First-principles data

* BiRbS$_2$ (R-3m, rhombohedral): r2SCAN+rVV10 calculated least direct gap 2.06 eV
* YTiBSe (P63mc): DFT-PBE energy of formation -0.8 eV per atom